{"compound": "reaction Rh(C2H4)2Cp(g) + 49/4 O2(g) → Rh(s) + 9 CO2(g) + 13/2 H2O(g)", "method": "CCSD(T) with measured sublimation enthalpies", "reaction enthalpy at 298 K [eV]": -55.68}
{"compound": "reaction NbBr5(g) + 2 SiHCl3(g) + 9/2 H2(g) → NbSi2(s) + 5 HBr(g) + 6 HCl(g)", "method": "CCSD(T) with measured sublimation enthalpies and rev-vdW-DF2's formation energy of the solid", "reaction enthalpy at 298 K [eV]": 5.26}
{"compound": "TiF4(g) + 4 SiH4(g) → TiSi2(s) + 2 SiF2(g) + 8 H2(g)", "method": "ωB97M-V with measured sublimation enthalpies and rev-vdW-DF2's formation energy of the solid", "remark": "this method missed its lab check", "reaction enthalpy at 298 K [eV]": 0.48}
{"compound": "formation of solid Ir and gaseous 4 PF3 + 1/2 CH4 + 1/6 H2O from gas-phase IrH(PF3)4 + 1/6 CH3CH(CH3)OH", "method": "CCSD(T) with measured sublimation enthalpies", "reaction enthalpy at 298 K [eV]": 2.24}
{"compound": "reaction Mo((CH3)3CN)2(N(CH3)2)2(g) + Si2H6(g) → MoSi2(s) + 2 CH3C(CH2)CH3(g) + 2 CH3NCH2(g) + 5 H2(g) + N2(g)", "method": "ωB97M-V with measured sublimation enthalpies and rev-vdW-DF2's formation energy of the solid", "remark": "this method missed its lab check", "reaction enthalpy at 298 K [eV]": -0.24}
{"compound": "reaction 2 Al(C2H5)3(g) + 1/2 [Cu(Me-amd)]2(g) → CuAl2(s) + CH3CHNCH3(g) + 6 C2H4(g) + HCN(g) + 7/2 H2(g)", "system": "Me-amd: N,N'-dimethylacetamidinate", "method": "ωB97M(2) with measured sublimation enthalpies and rev-vdW-DF2's formation energy of the solid", "remark": "the same calculation in ωB97M-V missed its lab check", "reaction enthalpy at 298 K [eV]": 5.86}
{"compound": "reaction Ir(Me-amd)(CO)2(g) + 1/2 [AlI3]2(g) → IrAl(s) + CH3NC(CH3)NCH2(g) + 2 CO(g) + 1/2 H2(g) + 3/2 I2(g)", "system": "Me-amd: N,N'-dimethylacetamidinate", "method": "CCSD(T) with measured sublimation enthalpies and rev-vdW-DF2's formation energy of the solid", "reaction enthalpy at 298 K [eV]": 3.84}
{"compound": "deposition of solid Ru from gaseous RuCl4 and SiH(CH3)3 by RuCl4 + 4 SiH(CH3)3 → Ru + 4 SiCl(CH3)3 + 2 H2, with all other species gaseous", "method": "ωB97M-V with measured sublimation enthalpies", "remark": "this method missed its lab check", "reaction enthalpy at 298 K [eV]": -7.24}
{"compound": "reaction 3 Al(CH3CH(CH2)CH3)3(g) + Ti(N(CH3)2)3Cp(g) → Al3Ti(s) + 9 CH3C(CH2)CH3(g) + 3 CH3NCH2(g) + 5/2 C2H4(g) + 7/2 H2(g)", "method": "CCSD(T) with measured sublimation enthalpies and rev-vdW-DF2's formation energy of the solid", "reaction enthalpy at 298 K [eV]": 9.56}
{"compound": "reaction Pt(MeCp)(CH3)3(g) + 1/2 Si2H6(g) → PtSi(s) + cyclo[C(CH2)CHCHCHCH](g) + 3/2 C2H4(g) + 7/2 H2(g)", "method": "ωB97M-V with measured sublimation enthalpies and rev-vdW-DF2's formation energy of the solid", "remark": "this method missed its lab check", "reaction enthalpy at 298 K [eV]": -0.70}
{"compound": "reaction 31 NiCp(NO)(g) + 6 Si2Cl6(g) + 67/2 H2(g) → Ni31Si12(s) + 31 CpH(g) + 31 NO(g) + 36 HCl(g)", "method": "ωB97M-V with measured sublimation enthalpies and rev-vdW-DF2's formation energy of the solid", "remark": "this method missed its lab check", "reaction enthalpy at 298 K [eV]": -12.28}
{"compound": "reaction 3 Rh(CH2CHCH2)(CO)2(g) + 8 SiH3Cl(g) → Rh3Si4(s) + 3 CH3CHCH2(g) + 4 SiCl2(g) + 6 CO(g) + 21/2 H2(g)", "method": "ωB97M-V with measured sublimation enthalpies and rev-vdW-DF2's formation energy of the solid", "remark": "this method missed its lab check", "reaction enthalpy at 298 K [eV]": -1.36}
{"compound": "reaction Ni(iPr-amd)2(g) + Si2H6(g) → NiSi2(s) + 2 CH3CH(CH3)NCCH2(g) + 2 CH3CN(g) + C2H2(g) + 7 H2(g)", "system": "iPr-amd: N,N'-diisopropylacetamidinate", "method": "ωB97M-V with measured sublimation enthalpies and rev-vdW-DF2's formation energy of the solid", "remark": "this method missed its lab check", "reaction enthalpy at 298 K [eV]": 6.00}
{"compound": "reaction 2 Co(CO)3(NO)(g) + 9 AlH(CH3)2(g) → Co2Al9(s) + 2 HCN(g) + 8 CO(g) + 19/2 H2(g) + 14 CH3(g)", "method": "ωB97M(2) with measured sublimation enthalpies and rev-vdW-DF2's formation energy of the solid", "remark": "the same calculation in ωB97M-V missed its lab check", "reaction enthalpy at 298 K [eV]": 25.47}
{"compound": "reaction 2 CoCp2(g) + 5/2 [Al(N(CH3)2)3]2(g) + 5/2 H2(g) → Co2Al5(s) + 15 CH3NCH2(g) + 10 C2H4(g)", "method": "ωB97M(2) with measured sublimation enthalpies and rev-vdW-DF2's formation energy of the solid", "remark": "the same calculation in ωB97M-V missed its lab check", "reaction enthalpy at 298 K [eV]": 24.78}
{"compound": "the reaction 3 Ir(acac)3(g) + 10 SiH3Cl(g) → Ir3Si5(s) + 9/2 CH3CHCH2(g) + 5 SiCl2(g) + 9 CH2CO(g) + 9/2 C2H4(g) + 9/2 CO2(g) + 15 H2(g)", "system": "acac: acetylacetonate", "method": "ωB97M(2) with measured sublimation enthalpies and rev-vdW-DF2's formation energy of the solid", "remark": "the same calculation in ωB97M-V missed its lab check", "reaction enthalpy at 298 K [eV]": 16.96}
{"compound": "deposition of solid Mo from gaseous MoBr4 and Al(CH3)3 by MoBr4 + 2 Al(CH3)3 → Mo + 2 Al(CH3)Br2 + 2 C2H6, with all other species gaseous", "method": "ωB97M-V with measured sublimation enthalpies", "remark": "this method missed its lab check", "reaction enthalpy at 298 K [eV]": -5.68}
{"compound": "reaction RuH2(PF3)4(g) + SiCl4(g) + H2(g) → RuSi(s) + 4 PF3(g) + 4 HCl(g)", "method": "ωB97M-V with measured sublimation enthalpies and rev-vdW-DF2's formation energy of the solid", "remark": "this method missed its lab check", "reaction enthalpy at 298 K [eV]": 3.76}
{"compound": "the reaction Rh(Me-amd)(CO)2(g) + 3 SiH2Cl2(g) → RhSi(s) + 2 SiHCl3(g) + CH3NCCH2(g) + HCN(g) + 2 CO(g) + 7/2 H2(g)", "system": "Me-amd: N,N'-dimethylacetamidinate", "method": "ωB97M(2) with measured sublimation enthalpies and rev-vdW-DF2's formation energy of the solid", "remark": "the same calculation in ωB97M-V missed its lab check", "reaction enthalpy at 298 K [eV]": 1.75}
{"compound": "the reaction 6 Al(CH3CH(CH2)CH3)3(g) + Ru(dmbd)(CO)3(g) → RuAl6(s) + dmbd(g) + 9 CH3CH(CH3)CH3(g) + 9 CH3C(CH2)CH3(g) + 3 CO(g)", "system": "dmbd: 2,3-dimethylbutadiene", "method": "CCSD(T) with measured sublimation enthalpies and rev-vdW-DF2's formation energy of the solid", "reaction enthalpy at 298 K [eV]": -0.22}
{"compound": "the reaction 1/2 [Ta(CH3O)5]2(g) + 8 AlH3(N(CH3)3)(g) → Al3Ta(s) + 5 AlH2(CH3O)(g) + 8 N(CH3)3(g) + 7 H2(g)", "method": "ωB97M-V with measured sublimation enthalpies and rev-vdW-DF2's formation energy of the solid", "remark": "this method missed its lab check", "reaction enthalpy at 298 K [eV]": 4.20}
{"compound": "reaction 2 [Al(N(CH3)2)3]2(g) + TiI4(g) → TiAl2(s) + 2 Al(N(CH3)2)I2(g) + 10 CH3NCH2(g) + 5 H2(g)", "method": "ωB97M(2) with measured sublimation enthalpies and rev-vdW-DF2's formation energy of the solid", "remark": "the same calculation in ωB97M-V missed its lab check", "reaction enthalpy at 298 K [eV]": 16.78}
{"compound": "reaction 13/5 Al(CH3CH(CH2)CH3)3(g) + Ni(CH2CHCH2)Cp(g) → NiAl(s) + 8/5 AlCp(g) + 39/5 CH3C(CH2)CH3(g) + 49/10 H2(g)", "method": "CCSD(T) with measured sublimation enthalpies and rev-vdW-DF2's formation energy of the solid", "reaction enthalpy at 298 K [eV]": 4.93}
{"compound": "reaction Ni(tmeda)Cl2(g) + 2 Al(C2H5)3(g) → Ni(s) + 2 Al(C2H5)2Cl(g) + tmeda(g) + C2H4(g) + C2H6(g)", "system": "tmeda: tetramethylethylenediamine", "method": "ωB97M(2) with measured sublimation enthalpies", "remark": "the same calculation in ωB97M-V missed its lab check", "reaction enthalpy at 298 K [eV]": -0.85}
{"compound": "reaction 1/2 [CoCl2]2(g) + 6 SiH2I2(g) → CoSi2(s) + 3 SiI4(g) + SiCl2(g) + 6 H2(g)", "method": "ωB97M(2) with measured sublimation enthalpies and rev-vdW-DF2's formation energy of the solid", "remark": "the same calculation in ωB97M-V missed its lab check", "reaction enthalpy at 298 K [eV]": -1.90}
{"compound": "reaction 2 Ni(iPr-dad)2(g) + 1/2 Si2Cl6(g) → Ni2Si(s) + 2 iPr-dad(g) + 2 CH3CHCH2(g) + 2 CH2CCH2(g) + 4 HCN(g) + 5/2 H2(g) + 3 HCl(g)", "system": "iPr-dad: 1,4-diisopropyl-1,4-diazabutadiene", "method": "ωB97M-V with measured sublimation enthalpies and rev-vdW-DF2's formation energy of the solid", "remark": "this method missed its lab check", "reaction enthalpy at 298 K [eV]": 10.47}
{"compound": "reaction Rh(CH2CHCH2)3(g) + AlI3(g) + 3/2 H2(g) → RhAl(s) + 3 CH3CHCH2(g) + 3/2 I2(g)", "method": "CCSD(T) with measured sublimation enthalpies and rev-vdW-DF2's formation energy of the solid", "reaction enthalpy at 298 K [eV]": -0.94}
{"compound": "reaction IrH(PF3)4(g) + SiHCl3(g) + 1/2 H2(g) → IrSi(s) + 4 PF3(g) + 3 HCl(g)", "method": "ωB97M-V with measured sublimation enthalpies and rev-vdW-DF2's formation energy of the solid", "remark": "this method missed its lab check", "reaction enthalpy at 298 K [eV]": 3.34}